{"compound": "Al₆NiCo₅(100) surface", "space_group": "P2/m", "system": "18.0-Å-thick slab", "method": "HSE", "WF [eV]": 4.90}
{"compound": "In₅TiSc₄(110) surface", "space_group": "P4/mmm", "system": "4.4-Å-thick slab", "method": "GGA-PBEsol", "WF [eV]": 3.74}